{"formula": "HCOOH on Mo(110) with 2.9 preadsorbed (CH₃)₃CN per nm²", "case": "simulation cell of 1.75 nm² in the surface plane", "xc": "r2SCAN+rVV10//rev-vdW-DF2", "remark": "the same calculation in rev-vdW-DF2 missed its lab check on clean surfaces; the clean surface's cell may differ in width", "adsorption energy difference from the bare surface (positive if weaker) [eV]": 0.38}
{"formula": "amorphous oxide of In and Ga in the atomic ratio 2:1", "case": "O atom (neighbours Ga at 1.85 Å (which has 5 O), Ga at 2.05 Å (5 O), In at 2.18 Å (6 O), In at 2.29 Å (7 O)), defect-free, melt-quenched sample 4", "xc": "r2SCAN ΔSCF", "remark": "not checked against measurements; a learned potential made the glass", "O 1s core-level shift (CLS) from the mean O binding energy in the pristine film [eV]": 0.35}
{"formula": "amorphous Ga-Zn oxide (Ga:Zn = 1:5)", "case": "Zn atom (bonded to 4 O; 3.61 Å from the defect) at interstitial H (charge -1; as H on metal; nearest metals Zn at 1.6 Å, Zn at 1.7 Å, Zn at 2.5 Å, Zn at 3.0 Å and Ga at 3.0 Å)", "xc": "HSE06 on r2SCAN geometries", "remark": "such values missed their lab check; a learned potential made the glass; usually not the lowest form at this charge; includes a lasting rearrangement of the glass", "⁶⁷Zn C_Q [MHz]": 11.9}
{"formula": "amorphous In₃GaZn₂O₈ with an amorphous Al₂O₃ overlayer", "case": "O atom (bonded to 1 Ti at 1.74 Å, 1 Al at 1.97 Å and 1 In at 2.44 Å; bonded to the added Ti; 0.7 Å into the amorphous In3GaZn2O8 from the interface) at Ti on In's site with added H (charge +2; 1.9 Å into the amorphous In3GaZn2O8 from the interface) in a stack", "xc": "HSE06 ΔSCF", "remark": "atoms' shifts narrowly missed their lab check; one small model of the interface", "O 1s BE shift (reference: mean peak position inside the amorphous In₃GaZn₂O₈, defect absent) [eV]": 0.61}
{"formula": "amorphous indium gallium zinc oxide with an atomic ratio of In:Ga:Zn = 1:1:4", "case": "O atom (bonded to 1 In, 1 Ga and 2 Zn; 3.22 Å from the defect) at an O vacancy holding one H (charge -1; as H on metal; the missing O was bonded to 1 In and 3 Zn; nearest metals Zn at 1.7 Å, Zn at 1.9 Å, Zn at 2.0 Å, In at 2.4 Å and Zn at 3.6 Å)", "xc": "r2SCAN", "remark": "not checked against measurements; a learned potential made the glass; it may ionize in a larger cell; metals trap two of the electrons, and in HSE06 such forms are almost never as stable as charge +1; includes a lasting rearrangement of the glass; without the cell's charged background, about 0.2 eV higher per unit of positive charge; with the core hole its sign may differ", "initial-state contribution to the O 1s binding energy shift from the average over O atoms in the defect-free film [eV]": 0.56, "initial-state O 1s core-level shift (CLS) from the same atom's binding energy in the pristine structure [eV]": 0.06}
{"formula": "monoclinic zirconium oxide", "sg": "P2₁/c, No. 14", "case": "chromium substituting for zirconium, charge -1, spin 3/2, about C1 symmetry, nucleus: Zr with 7 O at 2.05 to 2.27 Å, 3.12 Å from the atom with the most spin", "xc": "r2SCAN on HSE06 geometries", "remark": "hardly checked against measurements for such a metal; the isotropic part is numerically unsure by about 3 MHz; the isotropic part lacks core polarization; in a test radical the isotropic part was over 25% off the all-electron value", "isotropic hyperfine parameter a for zirconium-91 [MHz]": -3.62}
{"formula": "amorphous In-Zn oxide (In:Zn = 5:1)", "case": "In atom (neighbours O at 2.12, 2.13, 2.14, 2.15, 2.18 and 2.29 Å; nearest metal Zn at 3.09 Å), defect-free, quenched sample 4", "xc": "LAK ΔSCF on r2SCAN geometries", "remark": "not checked against measurements; a learned potential made the glass", "In 3d core-level shift (CLS) from the mean In binding energy in the pristine film [eV]": -0.45}
{"formula": "amorphous HfO₂ on single-layer WSe₂", "case": "Hf atom (bonded to 6 O at 1.99 to 2.21 Å and 1 Cl at 2.64 Å; bonded to the added Cl; 2.3 Å into the amorphous HfO2 from the interface) at an O dangling bond (backed by two Hf) with Cl in place of the O (charge 0; 0.9 Å into the amorphous HfO2 from the interface) in a stack", "xc": "HSE06 on HSE06+D3(BJ) geometries", "remark": "one small model of the interface", "ground-state Hf partial charge from intrinsic atomic orbitals [e]": 1.49}
{"formula": "N diffusion along the coherent interface of Rh(111) with Ru(0001)", "case": "1:1 interface supercell, azimuthal rotation 0°, misfit strain of -0.6% and -0.6% taken up by Ru", "xc": "RPBE", "remark": "the same calculation in r2SCAN missed its lab check; an idealized interface", "segregation energy referenced to the solute's lowest-energy site in bulk Rh (negative values favor segregation) [eV]": -0.13}
{"formula": "antiferrodistortive strontium titanium oxide", "case": "technetium substituting for titanium, charge -1, spin 1, about C2h symmetry, nucleus: Ti with 6 O at 1.87 to 2.00 Å, 3.88 Å from the atom with the most spin, mean of 2 alike", "xc": "r2SCAN on HSE06 geometries", "remark": "hardly checked against measurements for such a metal; some of the distortion may be the host's own; in a test radical the isotropic part was over 25% off the all-electron value", "⁴⁷Ti Fermi contact term a_iso [MHz]": 0.34, "⁴⁷Ti anisotropic hyperfine coupling b (A∥ = a + 2b) [MHz]": -0.53}
{"formula": "Rh(111) (clean surface)", "case": "ordered monolayer of the alcohol C8H18O (R-OH → RO* + ½ H2, R = octyl), 5.36 × 10¹⁴ molecules/cm², 1 per cell", "xc": "optB88-vdW on rev-vdW-DF2 geometries", "remark": "not checked against measurements; noisy by about 0.05 eV", "bare-surface work function Φ_0 [eV]": 5.46}
{"formula": "clean rutile SnO₂ (110) surface", "case": "ordered monolayer of the thiol C6HF5S (R-SH → RS* + H*, R = pentafluorophenyl, H* on a surface anion), 1.86 × 10¹⁴ molecules/cm², 2 per cell", "xc": "r2SCAN+rVV10 on rev-vdW-DF2 geometries", "remark": "not checked against measurements; sensitive to the slab's thickness", "per-molecule reaction energy ΔE_r (from the uncoated surface and gaseous reactant, ΔE_r < 0 favorable) [eV]": -2.72}
{"formula": "monoclinic hafnium dioxide", "sg": "P2₁/c, No. 14", "case": "pair made of lutetium substituting for hafnium and tungsten substituting for hafnium, charge -1, spin 1, about C1 symmetry, nucleus: Hf with 7 O at 2.04 to 2.24 Å, 3.4 Å from the atom with the most spin", "xc": "r2SCAN on HSE06 geometries", "remark": "hardly checked against measurements for such a metal; the isotropic part lacks core polarization", "isotropic hyperfine coupling constant of ¹⁷⁷Hf [MHz]": 5.21, "¹⁷⁷Hf anisotropic hyperfine parameter b (A∥ = a + 2b) [MHz]": 0.16}
{"formula": "gaseous Rh(EtCp)", "case": "name: (ethylcyclopentadienyl)rhodium", "xc": "binary-encounter-Bethe (BEB) theory on G0W0 levels//ωB97X-D3(BJ)", "remark": "not checked against measurements", "⟨σ_ion v⟩ for Maxwellian electrons at kT_e = 2 eV [m³/s]": 2.3e-15, "⟨σ_ion v⟩ for Maxwellian electrons at kT_e = 3 eV [m³/s]": 1.2e-14, "⟨σ_ion v⟩ for Maxwellian electrons at kT_e = 5 eV [m³/s]": 5.4e-14, "⟨σ_ion v⟩ for Maxwellian electrons at kT_e = 10 eV [m³/s]": 2.2e-13}
{"formula": "SiHCl₃(ads) → SiCl₃(ads) + H(ads) over Cp-precovered (1.9 per nm²) Ni/Si-terminated NiSi(111)", "case": "simulation cell of 1.54 nm² in the surface plane", "xc": "rev-vdW-DF2", "remark": "this method missed its lab check on clean surfaces' barriers; the saddle is mainly another motion than the bond's breaking", "activation barrier relative to the adsorbed reactant [eV]": 0.25, "E_TS relative to the gas-phase reactant [eV]": -0.24}
{"formula": "MgO", "sg": "Fm-3m", "case": "Sc on Mg's site next to a vacancy of Mg, charge +1, spin 1, about C2v symmetry, nucleus: O with 6 Mg at 2.06 to 2.13 Å, 2.94 Å from the atom with the most spin, mean of 2 alike", "xc": "r2SCAN on HSE06 geometries", "remark": "HSE06, which gave the structure, may spread the hole too far; in a test radical the isotropic part was over 25% off the all-electron value", "isotropic ¹⁷O HFCC [MHz]": -1.56, "uniaxial hyperfine constant b of the oxygen-17 nucleus (A∥ = a + 2b) [MHz]": -2.76}
{"formula": "triclinic ordered GeSe₀.₂₅S₀.₇₅", "sg": "P1̄, No. 2", "case": "tellurium substituting for sulfur, chemically ordered alloy, 2i position bonded to 3 germanium atoms at 2.43 Å on average, referenced to the pure elemental phases", "xc": "HSE06", "remark": "not checked against measurements", "ΔH_f (E_F = E_VBM + E_g/2) [eV]": 0.68, "q minimizing the formation energy E_f(q) at E_F = E_g/2 above the VBM [e]": 0.00, "defect formation energy at the valence band maximum (q = 0) [eV]": 0.68}
{"formula": "amorphous SiO2 on amorphous InGaZnO4 (model 2)", "case": "O vacancy with added F (charge +1; 1.9 Å into the amorphous InGaZnO4 from the interface; nearest its centre are F at 0.0 Å, Zn at 2.2 Å and In at 2.3 Å) in a stack", "xc": "PBEsol on HSE06 geometries", "remark": "atoms' shifts narrowly missed their lab check; one small model of the interface", "defect-induced Zn 2p BE shift in the initial-state approximation (one atom, 2.2 Å from the defect center) [eV]": 0.21, "defect-induced In 3d BE shift in the initial-state approximation (one atom, 2.3 Å from the defect center) [eV]": 0.39, "defect-induced In 3d BE shift in the initial-state approximation (one atom, 2.4 Å from the defect center) [eV]": 0.24, "defect-induced Ga 2p BE shift in the initial-state approximation (one atom, 2.7 Å from the defect center) [eV]": 0.34, "defect-induced Zn 2p BE shift in the initial-state approximation (one atom, 2.7 Å from the defect center) [eV]": 0.16, "initial-state O 1s core-level shift (CLS) in binding energy due to the defect for a single atom at 2.7 Å from its centre (lower in value of 2 inequivalent sites there) [eV]": 0.19}
{"formula": "amorphous SiO2 with 4.1 OH per nm²", "case": "reaction O-H* + Si3H8 → O-SiH2(SiH3)* + SiH4 (first ligand exchange), 1.45 nm² cell", "xc": "RPBE//r2SCAN+rVV10", "remark": "not checked against measurements; one patch of a glass that a learned potential made", "initial-state adsorption energy ΔE_ads (negative if energetically favourable) [eV]": 0.44, "overall reaction energy ΔE (isolated reactants → isolated products) [eV]": -0.51, "reaction energy from isolated reactants to adsorbed products (before desorption) [eV]": -0.35, "energy required to desorb the gaseous product [eV]": -0.16}
{"formula": "adsorbed Mn monomer on Pt(111) stretched biaxially by 1.5%", "xc": "PBEsol", "nearest-neighbor Pt distance at the saddle point of the minimum-barrier hop [Å]": 2.40, "elevation above the unadsorbed surface's outermost atom at the activated state of the easiest hop [Å]": 1.81, "Bader charge at the saddle point for the most favorable hop [e]": 0.82, "Hirshfeld spin moment (absolute value) of the diffusing adatom at the top of the lowest hopping barrier [μ_B]": 4.30}
{"formula": "amorphous InGaZnO4 of low density (5.24 g/cm³)", "case": "O atom (neighbours Ga at 1.90 Å (which has 4 O), Ga at 1.93 Å (5 O), In at 2.06 Å (4 O); 2.32 Å from the defect) at an O vacancy (charge +2; the missing O was bonded to 1 In, 1 Ga and 1 Zn; nearest metals Ga at 2.1 Å, In at 2.4 Å, Zn at 2.4 Å, Zn at 2.8 Å and In at 3.2 Å), 1 eV broadening, energy scale calibrated to ZnO's measured peak", "xc": "r2SCAN with half a core hole", "remark": "not checked against measurements; a learned potential made the glass", "oxygen K-edge photoabsorption cross section at peak 1 of 2 [Mb]": 1.16, "absolute height of the 2nd of 2 peaks in the oxygen K-edge absorption spectrum [Mb]": 1.00}
{"formula": "amorphous In-Zn oxide (In:Zn = 1:2)", "case": "Zn atom (with a share of the trapped electrons; neighbours O at 1.98, 2.03 and 2.04 Å; nearest metal Zn at 2.35 Å; 2.24 Å from the defect) at interstitial H (charge -1; as a hydroxyl; nearest metals Zn at 2.2 Å, In at 2.5 Å, Zn at 2.5 Å, Zn at 2.6 Å and Zn at 2.7 Å)", "xc": "r2SCAN", "remark": "such values missed their lab check; a learned potential made the glass; it may ionize in a larger cell; metals trap two of the electrons, and in HSE06 such forms are almost never as stable as charge +1; includes a lasting rearrangement of the glass", "⁶⁷Zn C_Q [MHz]": -12.0, "quadrupole asymmetry parameter η": 0.86}
{"formula": "Al(CH3)2 adsorbed on Al-terminated RuAl(100) precovered with 2.5 Me-amd per nm²", "case": "1.61 nm² cell, Me-amd: N,N'-dimethylacetamidinate", "xc": "optB88-vdW//rev-vdW-DF2", "remark": "the same calculation in rev-vdW-DF2 missed its lab check on clean surfaces", "reaction energy of formation from solid aluminum, gaseous CH₄ and gaseous H₂ [eV]": 0.86}
{"formula": "bare (112̄0) face of 4H-SiC", "case": "Hf atom (bonded to 4 Cl, and to C of the surface) of intact adsorbed HfCl4, surface coverage 0.93 nm⁻²", "xc": "r2SCAN on r2SCAN+rVV10 geometries", "remark": "less sure, as electrons probably drifted into a level that the hole pulls down", "final-state Bader charge of Hf, including the core-hole charge [e]": 2.22, "change in adsorbate Bader electron population from the ground state to the core-hole state (overestimates electron transfer)": 0.55}